First-principles data

vacuum-separated HfO2 (101) slab containing 8 cation planes and constructed from the non-centrosymmetric orthorhombic structure (space group Pca2_1), 36 Å² surface cell with 3 O chemisorbed on each side in a peroxide configuration, polar along [001] by r²SCAN+rVV10 (remark: not checked against measurements; includes the effect of the field from its faces' net charge) → excess stress per face along the cell's 5.01 Å edge (positive if tensile) -1.86 N/m, excess stress per face perpendicular to the cell's 5.01 Å edge (positive if tensile) 4.28 N/m, magnitude of the shear excess stress per face along the cell's 5.01 Å edge 0.76 N/m